First-principles data

crystal, case, functional, remark, result
reaction [CrO3(OH)]⁻ + HF ⇌ [CrO3F]⁻ + H2O in aqueous solution, -, PBE0-D3(BJ)/SMD//B3LYP-D4 with 12 explicit outer waters, "not checked against measurements, and ωB97M-V/SMD's mean absolute error on binding constants is 1.8 log units", common logarithm of the reaction equilibrium constant at 25 °C -0.5
aqueous equilibrium [MoO3(OH)]⁻ + C9H7NO ⇌ [MoO3(C9H6NO)(H2O)]⁻, "ligand, in any protonation state: 8-hydroxyquinolinate", LC-ωPBE-D3(BJ)/SMD//B3LYP-D4 with no outer waters, "not checked against measurements, and ωB97M-V/SMD's mean absolute error on binding constants is 8.1 log units", common logarithm of the reaction equilibrium constant at 25 °C -1.2
aqueous-phase ligand substitution step [MoO4]²⁻ + C2H4O3 ⇄ [MoO3(C2H2O3)]²⁻ + H2O, "ligand, in any protonation state: glycolate", ωB97M-V/C-PCM//B3LYP-D4 with no outer waters, "not checked against measurements, and ωB97M-V/SMD's mean absolute error on binding constants is 8.1 log units", common logarithm of the reaction equilibrium constant at 25 °C 8.3
ligand exchange [Ti(OH)4(H2O)2] + C4H6O5 → [Ti(C4H3O5)(OH)(H2O)2] + 3 H2O in water, "ligand, in any protonation state: L-malate", LC-ωPBE-D3(BJ)/SMD//B3LYP-D4 with no outer waters, "not checked against measurements, and ωB97M-V/SMD's mean absolute error on binding constants is 8.1 log units", common logarithm of the reaction equilibrium constant at 25 °C 12.5
the aqueous equilibrium [Mo(OH)4(H2O)2] + Cl⁻ + H⁺ ⇌ [MoCl(OH)3(H2O)2] + H2O, -, ωB97M-V/C-PCM//B3LYP-D4 with no outer waters and a literature proton hydration energy, "not checked against measurements, and ωB97M-V/SMD's mean absolute error on binding constants is 8.1 log units", common logarithm of the reaction equilibrium constant at 25 °C 9.5
the aqueous equilibrium [MoO3(OH)]⁻ + C2H5NO2 ⇌ [MoO3(C2H4NO2)(H2O)]⁻, "ligand, in any protonation state: glycinate", PBE0-D3(BJ)/SMD//B3LYP-D4 with no outer waters, "not checked against measurements, and ωB97M-V/SMD's mean absolute error on binding constants is 8.1 log units", common logarithm of the reaction equilibrium constant at 25 °C -2.6
ligand exchange [Hf(C3H2O4)(OH)2(H2O)4] + C3H4O4 → [Hf(C3H2O4)2(H2O)3] + 3 H2O in water, "ligand, in any protonation state: malonate", ωB97M-V/SMD//B3LYP-D4 with 12 explicit outer waters, "not checked against measurements, and ωB97M-V/SMD's mean absolute error on binding constants is 1.8 log units", common logarithm of the reaction equilibrium constant at 25 °C 9.9; ΔG° of reaction at 25 °C -56.3 kJ mol⁻¹
the aqueous equilibrium [MoOF3(OH)(H2O)]⁻ + HF ⇌ [MoOF4(H2O)]⁻ + H2O, -, r2SCAN-D4/SMD//B3LYP-D4 with 12 explicit outer waters, "not checked against measurements, and ωB97M-V/SMD's mean absolute error on binding constants is 1.8 log units", common logarithm of the reaction equilibrium constant at 25 °C 3.6
aqueous equilibrium [MoO3(OH)]⁻ + H3PO4 + H2O ⇌ [MoO2(HPO4)(OH)(H2O)2]⁻, "ligand, in any protonation state: phosphate", PBE0-D3(BJ)/SMD//B3LYP-D4 with no outer waters, "not checked against measurements, and ωB97M-V/SMD's mean absolute error on binding constants is 8.1 log units", common logarithm of the reaction equilibrium constant at 25 °C -0.1
aqueous equilibrium [B(OH)4]⁻ + C4H6O6 ⇌ [B(C4H4O6)(OH)2]⁻ + 2 H2O, "ligand, in any protonation state: L-tartrate", ωB97M-V/SMD//B3LYP-D4 with 12 explicit outer waters, "not checked against measurements, and ωB97M-V/SMD's mean absolute error on binding constants is 1.8 log units", common logarithm of the reaction equilibrium constant at 25 °C 7.7; ΔG° of reaction at 25 °C -43.9 kJ mol⁻¹
the aqueous equilibrium [WO2(OH)2(H2O)2] + C2H2O4 ⇌ [WO(C2O4)(OH)2(H2O)] + 2 H2O, "ligand, in any protonation state: oxalate", ωB97M-V/SMD//B3LYP-D4 with 12 explicit outer waters, "not checked against measurements, and ωB97M-V/SMD's mean absolute error on binding constants is 1.8 log units; a species often fell apart among outer waters", common logarithm of the reaction equilibrium constant at 25 °C 3.8; ΔG° of reaction at 25 °C -21.7 kJ mol⁻¹
reaction [Hf(OH)4(H2O)2] + C2H5NO2 ⇌ [Hf(C2H5NO2)(OH)4(H2O)] + H2O in aqueous solution, "ligand, in any protonation state: glycinate", r2SCAN-D4/SMD//B3LYP-D4 with no outer waters, "not checked against measurements, and ωB97M-V/SMD's mean absolute error on binding constants is 8.1 log units", common logarithm of the reaction equilibrium constant at 25 °C 3.8
reaction [WF5(OH)] + HF ⇌ [WF6(H2O)] in aqueous solution, -, PBE0-D3(BJ)/SMD//B3LYP-D4 with no outer waters, "not checked against measurements, and ωB97M-V/SMD's mean absolute error on binding constants is 8.1 log units", common logarithm of the reaction equilibrium constant at 25 °C -5.3
"formation of [SbCl2(OH)2]⁻ from [SbCl(OH)3]⁻, Cl⁻ and H⁺ in aqueous solution with release of H2O", -, ωB97M-V/SMD//B3LYP-D4 with 12 explicit outer waters, "not checked against measurements, and ωB97M-V/SMD's mean absolute error on binding constants is 1.8 log units", common logarithm of the reaction equilibrium constant at 25 °C 1.9; ΔG° of reaction at 25 °C -10.7 kJ mol⁻¹
[Hf(OH)2(H2O)6]²⁺ + C5H8O2 = [Hf(C5H7O2)(OH)(H2O)4]²⁺ + 3 H2O (aqueous), "ligand, in any protonation state: acetylacetonate", ωB97M-V/SMD//B3LYP-D4 with 12 explicit outer waters, "not checked against measurements, and ωB97M-V/SMD's mean absolute error on binding constants is 1.8 log units", common logarithm of the reaction equilibrium constant at 25 °C 8.2; ΔG° of reaction at 25 °C -46.5 kJ mol⁻¹
aqueous-phase ligand substitution step [SiO2(OH)2]²⁻ + C6H6O ⇄ [SiO2(C6H5O)(OH)]²⁻ + H2O, "ligand, in any protonation state: phenolate", ωB97M-V/SMD//B3LYP-D4 with 12 explicit outer waters, "not checked against measurements, and ωB97M-V/SMD's mean absolute error on binding constants is 1.8 log units", common logarithm of the reaction equilibrium constant at 25 °C -1.9; ΔG° of reaction at 25 °C 10.8 kJ mol⁻¹
reaction [Zr(OH)4(H2O)2] + C3H6O3 ⇌ [Zr(C3H4O3)(OH)2(H2O)3] + H2O in aqueous solution, "ligand, in any protonation state: L-lactate", PBE0-D3(BJ)/SMD//B3LYP-D4 with no outer waters, "not checked against measurements, and ωB97M-V/SMD's mean absolute error on binding constants is 8.1 log units", common logarithm of the reaction equilibrium constant at 25 °C 5.1
the aqueous equilibrium [SiF4(OH)(H2O)]⁻ + HF ⇌ [SiF5(H2O)]⁻ + H2O, -, ωB97M-V/SMD//B3LYP-D4 with 12 explicit outer waters, "not checked against measurements, and ωB97M-V/SMD's mean absolute error on binding constants is 1.8 log units", common logarithm of the reaction equilibrium constant at 25 °C 6.4; ΔG° of reaction at 25 °C -36.4 kJ mol⁻¹
aqueous equilibrium [AsO2(OH)2]⁻ + C6H6O2 ⇌ [As(C6H4O2)(OH)4]⁻, "ligand, in any protonation state: catecholate", PBE0-D3(BJ)/SMD//B3LYP-D4 with no outer waters, "not checked against measurements, and ωB97M-V/SMD's mean absolute error on binding constants is 8.1 log units", common logarithm of the reaction equilibrium constant at 25 °C -0.8
the aqueous equilibrium [Ti(OH)4(H2O)2] + HSO4⁻ + H⁺ ⇌ [TiO(SO4)(H2O)4] + H2O, "ligand, in any protonation state: sulfate", ωB97M-V/SMD//B3LYP-D4 with 12 explicit outer waters, "not checked against measurements, and ωB97M-V/SMD's mean absolute error on binding constants is 1.8 log units", common logarithm of the reaction equilibrium constant at 25 °C 10.3; ΔG° of reaction at 25 °C -59.0 kJ mol⁻¹
aqueous-phase ligand substitution step [SiO2(OH)2]²⁻ + HF ⇄ [SiO2F(OH)]²⁻ + H2O, -, ωB97M-V/C-PCM//B3LYP-D4 with no outer waters, "not checked against measurements, and ωB97M-V/SMD's mean absolute error on binding constants is 8.1 log units", common logarithm of the reaction equilibrium constant at 25 °C 11.0
aqueous-phase ligand substitution step [GeF3(OH)3]²⁻ + HF ⇄ [GeF4(OH)2]²⁻ + H2O, -, ωB97M-V/SMD//B3LYP-D4 with 12 explicit outer waters, "not checked against measurements, and ωB97M-V/SMD's mean absolute error on binding constants is 1.8 log units", common logarithm of the reaction equilibrium constant at 25 °C 5.9; ΔG° of reaction at 25 °C -33.9 kJ mol⁻¹
the aqueous equilibrium [Sn(OH)4(H2O)2] + C3H4O4 ⇌ [Sn(C3H2O4)(OH)2(H2O)2] + 2 H2O, "ligand, in any protonation state: malonate", ωB97M-V/SMD//B3LYP-D4 with no outer waters, "not checked against measurements, and ωB97M-V/SMD's mean absolute error on binding constants is 8.1 log units", common logarithm of the reaction equilibrium constant at 25 °C 5.8; ΔG° of reaction at 25 °C -32.9 kJ mol⁻¹
reaction [Hf(OH)4(H2O)2] + NH3 ⇌ [Hf(NH3)(OH)4(H2O)] + H2O in aqueous solution, -, PBE0-D3(BJ)/SMD//B3LYP-D4 with no outer waters, "not checked against measurements, and ωB97M-V/SMD's mean absolute error on binding constants is 8.1 log units", common logarithm of the reaction equilibrium constant at 25 °C 3.4
the aqueous equilibrium [Zr(OH)4(H2O)2] + HF ⇌ [ZrF(OH)3(H2O)2] + H2O, -, DLPNO-CCSD(T)/CBS//B3LYP-D4 plus ωB97M-V/SMD solvation with no outer waters, "not checked against measurements, and ωB97M-V/SMD's mean absolute error on binding constants is 8.1 log units", common logarithm of the reaction equilibrium constant at 25 °C 11.4
reaction [Si(OH)4] + C9H7NO ⇌ [Si(C9H6NO)(OH)3] + H2O in aqueous solution, "ligand, in any protonation state: 8-hydroxyquinolinate", ωB97M-V/C-PCM//B3LYP-D4 with no outer waters, "not checked against measurements, and ωB97M-V/SMD's mean absolute error on binding constants is 8.1 log units", common logarithm of the reaction equilibrium constant at 25 °C -3.6
aqueous equilibrium [NbO(OH)4(H2O)]⁻ + C6H8O7 ⇌ [Nb(C6H5O7)(OH)3]⁻ + 3 H2O, "ligand, in any protonation state: citrate", PBE0-D3(BJ)/SMD//B3LYP-D4 with no outer waters, "not checked against measurements, and ωB97M-V/SMD's mean absolute error on binding constants is 8.1 log units", common logarithm of the reaction equilibrium constant at 25 °C 19.3
reaction [ReO2(O2)(OH)(H2O)] + H2O2 ⇌ [ReO3(HO2)(H2O2)(H2O)] in aqueous solution, "ligand, in any protonation state: peroxide", ωB97M-V/SMD//B3LYP-D4 with no outer waters, "not checked against measurements, and ωB97M-V/SMD's mean absolute error on binding constants is 8.1 log units", common logarithm of the reaction equilibrium constant at 25 °C -3.7; ΔG° of reaction at 25 °C 21.4 kJ mol⁻¹
aqueous equilibrium [MoO(OH)3(H2O)] + Cl⁻ + H⁺ ⇌ [MoOCl(OH)2(H2O)2], -, r2SCAN-D4/SMD//B3LYP-D4 with no outer waters and a literature proton hydration energy, "not checked against measurements, and ωB97M-V/SMD's mean absolute error on binding constants is 8.1 log units", common logarithm of the reaction equilibrium constant at 25 °C 8.8
reaction [VOF2(HF)(H2O)2]⁺ + HF ⇌ [VOF2(HF)2(H2O)]⁺ + H2O in aqueous solution, -, PBE0-D3(BJ)/SMD//B3LYP-D4 with no outer waters, "not checked against measurements, and ωB97M-V/SMD's mean absolute error on binding constants is 8.1 log units", common logarithm of the reaction equilibrium constant at 25 °C -11.2
reaction [MoOF4(H2O)] + HF ⇌ [MoOF4(HF)] + H2O in aqueous solution, -, DLPNO-CCSD(T)/CBS//B3LYP-D4 plus ωB97M-V/SMD solvation with no outer waters, "not checked against measurements, and ωB97M-V/SMD's mean absolute error on binding constants is 8.1 log units", common logarithm of the reaction equilibrium constant at 25 °C -7.4
reaction [SiF2(OH)3]⁻ + HF ⇌ [SiF3(OH)2]⁻ + H2O in aqueous solution, -, ωB97M-V/SMD//B3LYP-D4 with 12 explicit outer waters, "not checked against measurements, and ωB97M-V/SMD's mean absolute error on binding constants is 1.8 log units", common logarithm of the reaction equilibrium constant at 25 °C 5.5; ΔG° of reaction at 25 °C -31.6 kJ mol⁻¹